Computed values

compound, case, experiment, method, result
columbite NiNb₂O₆, lattice parameters and atomic positions from r2SCAN+U, band gap = 2.2 eV (columbite-type orthorhombic), LAK, calculated bandgap energy 2.73 eV
CsCl-type CsI, lattice parameters and atomic positions from r2SCAN+rVV10, refractive index = 1.7 (at 2500 nm), "r²SCAN+rVV10 with independent particles and G0W0's gap, at long wavelengths", n 1.75; linear birefringence 0.000